Computed values

1. ZnBr2, freestanding sheet: r²SCAN theoretical smallest direct gap 4.277 eV
2. PbGe3Te4 [R3m], at 1 GPa: QSGW theoretical smallest direct gap 1.001 eV, median energy of the optical transitions 2.398 eV
3. CoAlCl6 [C2/m]: MGGAC theoretical smallest direct gap 2.540 eV
4. Cu2CdSiSe2Te2 [C2], [001] axis strained uniaxially by -2%: HSE06 theoretical smallest direct gap 1.396 eV, energy relative to the unstrained cell 1.421 meV/atom, uniaxial stress, positive in tension -0.829 GPa